First-principles data

Task: estimate the DFT-PBEsol result for a (010)-oriented surface of monoclinic GaAl$_2$P$_2$Sb (No. 8) (4.0 Å film).
Answer: E$_{vac}$ − E$_{CBM}$ 3.80 eV

Task: estimate the TASK result for the (010) surface of TaRhP (Pnma) (7.5 Å film).
Answer: DOS within ~0.2 eV of E$_F$ 0.524 states/eV per atom

Task: estimate the PET-OMat-S (machine-learned potential) result for tetragonal MoCo$_2$Ni (No. 119).
Answer: Hill shear modulus 105.8 GPa, E$_{Hill}$ 273.1 GPa, c$_{11}$ 302.7 GPa, c$_{12}$ 175.9 GPa, c$_{13}$ 171.4 GPa and c$_{33}$ 317.7 GPa

Q: What does DFT (LDA) give for a neutral Al-on-Ru antisite (next to 8 Al, 3 Ni and 3 Ru) in Ru2CoNi3Al6 (P3m1) (48-atom cell)?
A: The DOS within ~0.4 eV of E$_F$ is 0.444 states/eV per atom.

Q: What does DFT-r2SCAN give for a neutral missing cadmium atom in orthorhombic Cd$_4$Hg$_2$S$_5$Te (No. 21) (24-atom cell)?
A: The average nearest-neighbor outward relaxation at the defect site is -0.127 Å and the largest displacement of a host atom is 0.400 Å.

Q: What does DFT-HSE06 give for an indium-for-manganese substitution (12-fold site) in antiperovskite tetramanganese nitride (No. 221) (1 in 32)?
A: The substitution energy E$_{sub}$ is -0.97 eV.

Q: What does r²SCAN+D3(BJ) give for a neutral Pt vacancy (next to 6 Se) in Nb2Pt3S8Se2 (P-3m1) (45-atom cell) (remark: doubtful: the cells may differ in a second way, such as a distortion that only some of them made, so their differences needn't come from the stated change)?
A: The DOS within ~0.4 eV of E$_F$ is 0.294 states/eV per atom.

Task: estimate the DFT-HSE06 result for a (10-10) film of Sr2Zn6Ga3 (about 13 Å thick (on the ordered crystal's own axes)).
Answer: vacuum work function 3.28 eV

Task: estimate the DFT (LDA) result for a neutral Sb vacancy (site 4 of 4) in Ga5AlAs2Sb4 (Cm) (36-atom cell).
Answer: calculated ε(lowest unoccupied) − ε(highest occupied) 0.000 eV

Q: What does r²SCAN+rVV10 give for triclinic CoPt$_3$Ni$_2$Al$_5$Cd (No. 1) (far pair) (remark: not the ground state)?
A: The DOS within ~0.4 eV of E$_F$ is 0.333 states/eV per atom, the degree of spin polarisation around E$_F$ is -6.85 %, the total spin moment per cell is 3.248 μB and the highest spin magnetic moment among all atomic sites is 1.575 μB.

Task: estimate the r²SCAN+SOC result for a neutral missing calcium atom in cubic Ca$_3$Ru$_4$Ga$_4$ (No. 217) (33-atom cell).
Answer: DOS within ~0.4 eV of E$_F$ 0.681 states/eV per atom

Q: What does DFT-r2SCAN give for a (110)-oriented surface of monoclinic La$_8$PtAu$_2$ (No. 12) (10.0 Å film)?
A: The average distance from each atom to its closest neighbor is 2.987 Å, the slab thickness d between the centres of the outermost atoms is 9.463 Å and the minimum nearest-neighbour distance is 2.799 Å.

Task: estimate the DFT-PBEsol result for a platinum-for-tin substitution in tetragonal silver zinc tin sulfide (No. 121) (1 in 4) (remark: doubtful).
Answer: substitution energy E$_{sub}$ 2.04 eV

Q: What does r²SCAN+rVV10 give for tetragonal YNiSiN (No. 129)?
A: The average volume per atom is 13.4 Å3/atom.

Q: What does DFT-r2SCAN give for a neutral tin-on-germanium antisite defect (site 1 of 5) in trigonal SnGe$_{11}$ (No. 157) (36-atom cell, Ge-rich) (remark: doubtful)?
A: The ΔE$_f$ is -0.35 eV.

Q: What does DFT-r2SCAN give for triclinic ordered Cs$_2$Tl$_2$Te$_2$Se$_{0.5}$S$_{0.5}$ (No. 2)?
A: The calculated energy band gap is 0.00 eV.

Q: What does AM05 give for monoclinic Pd$_5$Cd (No. 12)?
A: The DOS within ~0.4 eV of E$_F$ is 1.242 states/eV per atom.

Task: estimate the DFT-HSE06 result for the (101) surface of WMo4Si3 (I4/mcm) (4.4 Å film) (remark: doubtful: it includes the strain energy of another functional's geometry).
Answer: surface energy σ 2.39 J/m²

Q: What does WC give for monoclinic Rh$_2$BiPS$_2$ (No. 4) (remark: doubtful: it includes the strain energy of another functional's geometry)?
A: The energy relative to the composition-weighted average of RhBiS and RhPS in their P213 forms is 104.8 meV/atom.

Task: estimate the PET-MAD-S 1.6+D3(BJ) (machine-learned potential) result for a (100)-oriented surface of orthorhombic Cu$_2$SiS$_3$ (No. 36) (16.2 Å film).
Answer: surface energy σ 0.46 J/m²

Task: estimate the DFT-r2SCAN result for monoclinic ZnCdSiF$_8$ (No. 8) (remark: doubtful: the cell and its end members may not have kept one structure).
Answer: energy relative to the composition-weighted average of Zn$_2$SiF$_8$ and Cd$_2$SiF$_8$ in their C2/m forms 8.914 meV/atom

Q: What does DFT-PBEsol give for a (100)-oriented surface of tetragonal LaAu$_2$Zn$_2$ (No. 139) (8.2 Å film)?
A: The surface energy σ is 1.16 J/m².

Q: What does DFT-r2SCAN give for a chromium-for-zinc substitution in stannite-type copper zinc germanium sulfide (1 in 5)?
A: The total spin moment per cell is 4 μB and the highest spin magnetic moment among all atomic sites is 3.447 μB.

Q: What does optPBE-vdW give for a (001)-oriented surface of monoclinic tin niobate (No. 15) (11.1 Å film)?
A: The E$_{vac}$ − E$_{VBM}$ is 6.91 eV.